RuAl (CsCl prototype), Σ3 (112)[1-10] symmetric tilt grain boundary, Mg on Al site, substituting for Al 1.4 Å from the boundary plane, one solute atom per 0.87 nm² by r2SCAN meta-GGA (remark: not checked against measurements; the host has moments that may be an artifact) => segregation energy from a substitutional site in bulk RuAl (negative if bound) -0.34 eV